First-principles data

Compound & System & Functional & Remark & ΔE vs. bulk rutile (P42/mnm) + free HF at 0 K [meV per cation] & Energy of the parent bulk crystal relative to bulk rutile (P42/mnm) [meV per cation] \\
\hline
free-standing slab model of the anatase (I41/amd) TiO2 (001) surface containing 6 cation layers & 2×2 cell, with 6 HF taken up on each face per 57 Å² cell & PBEsol on r2SCAN+rVV10 geometries & not checked against measurements; these methods wrongly put other TiO2 phases below rutile & -419.9 & -63.4 \\